Simulation summary

Calculations on Al4Pd5Y (P4/mmm, #123) (ε_[100] = -1.5%, uniaxial) with SCAN+rVV10 yield a density of states within about 0.2 eV of the Fermi level of 0.379 states/eV per atom.
With hybrid DFT (HSE06), we obtain for Cu2GeS2Se2Zn (C2, #5) a mean distance from the Zn site to its 4 nearest neighbours of 2.429 Å.